Computed values

1. Sc migration along the Σ5 (310)[001] symmetric tilt grain boundary in fcc Rh: r²SCAN (remark: this method missed its lab check) vacancy-mediated migration barrier of substitutional Sc on Rh sites along [001], as an Sc–vacancy pair 1.48 eV, vacancy-mediated migration barrier of substitutional Sc on Rh sites along [1-30], as an Sc–vacancy pair 1.55 eV